Q: What does PBEsol give for a neutral N interstitial in fluorite-type CoSi₂ (Fm3̄m) (24-atom cell, Co-rich)?
A: The formation energy is 1.4 eV.

Task: estimate the PBE result for trigonal InN₃ScY (P3m1).
Answer: lattice constant a 3.355 Å, lattice constant c 8.042 Å, density 6.156 g/cm³, mean distance to the nearest neighbour 2.330 Å and shortest distance between two atoms 2.273 Å